MnHfSb<sub>2</sub> [P-3m1], (01-12) facet | DFT (PBEsol) | work function Φ 4.43 eV
Co<sub>2</sub>FeMn [P4/mmm], (112) facet | r2SCAN meta-GGA | work function Φ 4.12 eV